Computed values

CIn2S (space group No. 115) by DFT (PBEsol) -> reciprocal of the direction-averaged inverse hole effective mass 0.141 m_e, VRH shear modulus G 37.03 GPa, Young's modulus (Voigt–Reuss–Hill average) 97.13 GPa, c11 157.6 GPa, c12 31.64 GPa
C56H62Sn2 (space group No. 2) by DFT-LDA -> reciprocal of the direction-averaged inverse hole effective mass 0.821 m_e
Cl3Li3MoO3 (space group No. 146) by DFT (PBEsol) (remark: doubtful) -> reciprocal of the direction-averaged inverse hole effective mass 0.941 m_e
Cl4H2Si2 (space group No. 14), uniaxially strained by +1% along [001] by r2SCAN+rVV10 (remark: doubtful) -> reciprocal of the direction-averaged inverse hole effective mass 6.675 m_e
CClN (space group No. 160) by MVS -> reciprocal of the direction-averaged inverse hole effective mass 2.107 m_e
sulvanite Cu3S4V by revTPSS -> reciprocal of the direction-averaged inverse hole effective mass 0.736 m_e
LaN4Rb2Re (space group No. 82) by vdW-DF3-opt2 (remark: doubtful) -> reciprocal of the direction-averaged inverse hole effective mass 2.656 m_e
Rb2AgAuCl5F (space group Fmm2) by DFT (PBEsol) -> reciprocal of the direction-averaged inverse hole effective mass 0.400 m_e
HfPt2Se6 (space group C2/m) by MGGAC -> reciprocal of the direction-averaged inverse hole effective mass 0.663 m_e, median ħω of optical transitions 3.406 eV
HfS5TeZr2 (space group No. 1) by optPBE-vdW -> reciprocal of the direction-averaged inverse hole effective mass 0.364 m_e
BiCsKLaS4 (space group No. 10), cell parameters taken from CsKLaBiSe4 by DFT (PBEsol) (remark: doubtful) -> reciprocal of the direction-averaged inverse hole effective mass 0.861 m_e
Ag4TeF2 (space group I4/mmm) by r2SCAN+D3(BJ) -> reciprocal of the direction-averaged inverse hole effective mass 0.891 m_e
BeSe4Zn3 (space group No. 215) by DFT (PBEsol) -> reciprocal of the direction-averaged inverse hole effective mass 0.301 m_e
CH3Br (space group No. 36) by PBEsol+D3(BJ) (remark: doubtful) -> reciprocal of the direction-averaged inverse hole effective mass 2.198 m_e
AsAu3H3La3P2 (space group No. 146) by WC -> reciprocal of the direction-averaged inverse hole effective mass 0.279 m_e
zinc monosulfide (ZnS) (space group No. 156) by SG4 -> reciprocal of the direction-averaged inverse hole effective mass 0.377 m_e [experiment: ZnS (phase not stated): hole mass 0.57 m_e (average weighted mass)]
Mo2ReS8V (space group No. 44), (010) in-plane biaxial strain of +2.4%, no out-of-plane cell relaxation by rev-vdW-DF2 (remark: doubtful: the gap is so narrow that the bands may be inverted) -> reciprocal of the direction-averaged inverse hole effective mass 0.793 m_e
RbZnAs (space group P63/mmc) by DFT (PBEsol) (remark: doubtful: the gap is so narrow that the bands may be inverted) -> reciprocal of the direction-averaged inverse hole effective mass 0.065 m_e
ClHoO4Sb2 (space group No. 123) by DFT (r2SCAN) -> reciprocal of the direction-averaged inverse hole effective mass 0.842 m_e, largest atomic spin magnetic moment 3.886 Bohr magnetons
BaCa3S4 (space group P4/mmm) by DFT (r2SCAN) (remark: doubtful) -> reciprocal of the direction-averaged inverse hole effective mass 0.536 m_e
pyrochlore Sc2Si2O7 (space group Fd-3m), +6.75% shear strain between [001] and [110] by DFT (PBEsol) (remark: doubtful) -> reciprocal of the direction-averaged inverse hole effective mass 1.371 m_e
Cd3Hf4MgN8 (space group No. 5), cell parameters taken from MgZn3Hf4N8 by DFT (PBEsol) (remark: doubtful) -> reciprocal of the direction-averaged inverse hole effective mass 1.399 m_e
AlN4ScY2 (space group No. 25) by DFT (PBEsol) (remark: doubtful: the gap is so narrow that the bands may be inverted) -> reciprocal of the direction-averaged inverse hole effective mass 0.349 m_e
AlGa6PSb6 (space group No. 44), -2% (001) biaxial strain by r2SCAN+rVV10 -> reciprocal of the direction-averaged inverse hole effective mass 0.179 m_e, energy difference ΔE with respect to the unstrained lattice 7.016 meV atom⁻¹, average in-plane stress (tensile positive) -2.128 GPa